Computed values

According to PBEsol + Kubo-Greenwood, random substitution of silicon by zinc in nickel monosilicide (Pnma, No. 62) (c = 12.0/100 per lattice site, or 24% relative to Si sites only, static ions, directional average) (remark: a cell changed shape, which a film might not allow) has a residual resistivity ρ_0 of 41.2 μΩ cm and a ρ_res/c (c = defect concentration) of 3.4 μΩ cm per % of sites. At the r2SCAN + Kubo-Greenwood on PBEsol geometries level, random substitution of nickel by fluorine in nickel monoaluminide (Pm-3m, No. 221) (c = 6.1/100 per lattice site, or 12% relative to Ni sites only, static ions, directional average) (remark: many defects may have changed form on relaxing) shows a residual resistivity ρ_0 of 62.9 μΩ cm and a ρ_res/c (c = defect concentration) of 10 μΩ cm per % of sites. At the LDA + Kubo-Greenwood on PBEsol geometries level, random substitution of aluminum by zinc in aluminum (Fm-3m, No. 225) (25.0 defects per 100 lattice sites, static lattice, directionally averaged) shows a residual resistivity ρ_0 of 3.3 μΩ cm and a ρ_res/c (c = defect concentration) of 0.13 μΩ cm per % of sites. According to r2SCAN + Kubo-Greenwood on PBEsol geometries, disorder due to antisite defects in dicobalt silicide (Pnma, No. 62) (chemical long-range order 0.91 (1 ordered, 0 random), started with aligned moments, no lattice vibrations, averaged over all directions, both spin channels combined as parallel resistors) (remark: not checked against measurements; may be somewhat high, as the method gives the perfect crystal a resistivity too; spin mixing could raise it; unreliable and perhaps mostly an artifact, as the method gives even the perfect crystal a sizable resistivity; the host has few or slow carriers, so it may be off severalfold; any ferromagnetism of this host is weak, and may not be real; this functional tends to overestimate metals' moments) has a residual resistivity ρ_0 of 104 μΩ cm. At the r2SCAN + Kubo-Greenwood on PBEsol geometries level, randomly placed Mg atoms on Cu sites in Cu (Fm-3m) (5.8 per 100 lattice sites, atoms at rest, averaged over directions) shows a residual resistivity ρ_0 of 3.4 μΩ cm and a ρ_res/c (c = defect concentration) of 0.59 μΩ cm per % of sites. According to PBEsol + Kubo-Greenwood, randomly placed W atoms on Ti sites in TiSi2 (Fddd) (11.9 per 100 lattice sites, or 36% of the Ti sites, atoms at rest, averaged over directions) has a residual resistivity ρ_0 of 80.6 μΩ cm and a ρ_res/c (c = defect concentration) of 6.8 μΩ cm per % of sites. At the PBEsol + Kubo-Greenwood level, random substitution of tungsten by rhenium in tungsten (Im-3m, No. 229) (6.0 defects per 100 lattice sites, static lattice, directionally averaged) (remark: spin-orbit coupling, which is left out, would probably raise it) shows a residual resistivity ρ_0 of 2.9 μΩ cm and a ρ_res/c (c = defect concentration) of 0.48 μΩ cm per % of sites. At the r2SCAN + Kubo-Greenwood on PBEsol geometries level, random substitution of rhodium by zinc in rhodium metal (Fm-3m, No. 225) (5.8 defects per 100 lattice sites, static lattice, directionally averaged) shows a residual resistivity ρ_0 of 18.3 μΩ cm and a ρ_res/c (c = defect concentration) of 3.2 μΩ cm per % of sites.